1. In-Ga-Zn oxide (amorphous, 3:1:1 metal atomic ratio), O atom (bonded to 4 In; 2.76 Å from the defect) at interstitial H (charge -1; as H on metal; nearest metals In at 1.9 Å, In at 2.1 Å, In at 2.9 Å, In at 3.2 Å and In at 3.7 Å): r²SCAN (remark: not checked against measurements; a learned potential made the glass; usually not the lowest form at this charge; includes a lasting rearrangement of the glass; without the cell's charged background, about 0.2 eV higher per unit of positive charge; with the core hole its sign may differ) ΔE<sub>B</sub>(O 1s, initial state) with respect to the pristine-film O average 0.20 eV, O 1s BE shift (initial state only, same atom, defective minus pristine) -0.04 eV
2. gas-phase reaction GaCl(NMe2)2 → GaCl(NMe2) + NMe2: a collision-limit estimate on PBE0-D3(BJ) (remark: not checked against measurements) log10 of the upper limit to the high-pressure-limit rate constant (s⁻¹) at 200 °C -12.0, log10 of the upper limit to the high-pressure-limit rate constant (s⁻¹) at 300 °C -6.5, log10 of the upper limit to the high-pressure-limit rate constant (s⁻¹) at 400 °C -2.6
3. Co(PF2)(PF3)2 adsorbed on Al/Co-terminated CoAl(110): RPBE//rev-vdW-DF2 (remark: the same calculation in rev-vdW-DF2 missed its lab check; the program warned about an electronic state) ΔE<sub>form</sub> (ref. Co(s), HF(g), PH<sub>3</sub>(g), H<sub>2</sub>(g)) -4.81 eV
4. a-Si<sub>3</sub>N<sub>4</sub> slab terminated by NH<sub>2</sub> (4.3 nm⁻²) and NH (4.3 nm⁻²), reaction NMe3 → C3H9N* (in which the surface's N-Si bond parts; NMe3 = trimethylamine), 1.16 nm² surface unit cell, gas-phase pressure of 10 Pa: transition-state theory on rev-vdW-DF2//r2SCAN+rVV10 (remark: this method missed its lab check on sticking probabilities; its edge-sharing tetrahedra may be unusually reactive; one patch of a glass that a learned potential made; other bonds change too; the slab has a lower form) log10 of the reverse rate constant in s⁻¹ at 250 °C 2.2
5. gas-phase reaction MoO2Br2 + HOSiH2OSiH2OH → MoO(OSiH2OSiH2OH)(OH)Br2, second reactant: a molecular model of a pair of neighbouring silanols; surface modeled: silica: r2SCAN-D4//ωB97X-D3(BJ) (remark: not checked against measurements; a proton relay through the neighboring OH wasn't searched, and can be far lower; another of the model's groups binds in the highest saddle, which may lie too low) H(TS) − H(separated reactants) at 298 K on the singlet (S = 0) surface 21.7 kJ/mol
6. ordered Hf<sub>0.5</sub>Zr<sub>0.5</sub>O<sub>2</sub> (Pc), cobalt-on-hafnium substitution, total magnetic moment 4 μB for q = -1 and 3 μB for q = -2: r²SCAN configuration coordinate displacement ΔQ for the -1/-2 transition 2.20 amu^½ Å, maximum ionic displacement between the -1 and -2 charge states 0.16 Å
7. α-quartz SiO2(0001) with 9.7 F per nm², etch step (*O)SiF3 + HF(g) + H2O(g) → *OH + H2O(g) + SiF4(g) (HF breaking the last Si-O back bond, with H2O as the proton's relay; once the site has reacted with 1 HF), 1.44 nm² cell: r2SCAN+rVV10 (remark: one edge is a state of the slab's back; the saddle covers only a later part of the step) calculated thin-slab band gap including surface states at the transition state 5.99 eV
8. sapphire (alumina), complex formed by a missing aluminum atom and a nitrogen-on-oxygen substitution, charge -1, spin 1/2, about C1 symmetry, nucleus: O with 4 Al at 1.87 to 1.97 Å, 2.78 Å from the atom with the most spin: r2SCAN on HSE06 geometries ¹⁷O NQCC 2.30 MHz, spin density integrated over the atom's Voronoi cell 0.018 electrons
9. SiMe3(NMe2) adsorbed on amorphous HfO2 with 6.7 F per nm², coverage 0.84 per nm², intact: r2SCAN+rVV10 (remark: one small patch, and a learned potential made the glass; the surface is metastable, as it has a lower form) Bader charge on the adsorbate (net, positive for electron loss) 0.07 e, vacuum-level change caused by the adsorbate -0.88 eV
10. amorphous Ga-Zn-O with Ga:Zn = 1:1, O atom (neighbours Ga at 1.88 Å (which has 4 O), Zn at 1.93 Å (4 O), Ga at 1.96 Å (5 O)), quenched structure 1, no defects: LAK ΔSCF on r2SCAN geometries (remark: not checked against measurements; a learned potential made the glass) ΔE<sub>B</sub>(O 1s) with respect to the pristine-film O average -0.14 eV
11. gas-phase dissociative electron attachment e⁻ + Ta(NtBu)H → Ta(NtBu)⁻ + H: ωB97M-V//ωB97X-D3(BJ) (remark: not checked against measurements; a ground state's spin is unsure; spin-contaminated; lacks the spin-orbit correction) E<sub>th</sub> (thermochemical, 0 K) 2.10 eV
12. H/Si(110) (1 ML, one H on each top Si), Si atom (in C3H9Si; bonded to 3 C, and to Si of the surface) of the adsorbed product of the step Si-H* + SiMe3(NMe2) → Si-SiMe3* + HNMe2, coverage 0.80 × 10¹⁴ cm⁻²: r2SCAN on r2SCAN+rVV10 geometries (remark: the product may have lower forms) Si Bader charge (ground state) 2.26 e, Bader charge of Si with the core hole (hole charge included) 1.03 e, change in adsorbate Bader electron population from the ground state to the core-hole state (overestimates electron transfer) 0.91
13. gas-phase dissociative ionization e⁻ + SiMe2(OMe)2 → SiMe(OMe)2 + CH3⁺ + 2 e⁻: PBE0-D3(BJ)//ωB97X-D3(BJ) (remark: not checked against measurements) E<sub>th</sub> (thermochemical, 0 K) 13.91 eV
14. single Na atom on freestanding 1H-WSe<sub>2</sub> monolayer with two adjacent Se vacancies in the top Se layer: HSE06+rVV10 on r2SCAN+rVV10 geometries (remark: not checked against measurements) penetration barrier from above, relative to the landing site 6.13 eV, activation energy for passing through the sheet from below, starting from the landing site 5.56 eV
15. dissociation of adsorbed Ti(CH<sub>2</sub>)(CH<sub>3</sub>) into adsorbed Ti(CH<sub>3</sub>) and CH<sub>2</sub> on the Al-terminated Al<sub>3</sub>Ti(110) surface: rev-vdW-DF2 (remark: the saddle has no imaginary mode on a rigid slab) r(Ti···C) of the scissile bond in the transition structure 3.40 Å, total net Bader charge of the adsorbed species in the TS geometry -0.85 e, ΔE<sub>ZPE</sub>‡ for the forward reaction -0.04 eV
16. a parallel bilayer of SnSe2 sliding from AbC AbC to AbC BcA stacking, sites lettered from the bottom, anions in capitals: rev-vdW-DF2 (remark: not checked against measurements) in-plane lattice constant held at the single-layer value 3.838 Å